DFT results

We ran r2SCAN on Sn<sub>3</sub>IrRh<sub>2</sub>La<sub>3</sub> in P-62m, #189 and found that its formation energy is -0.92 eV atom⁻¹.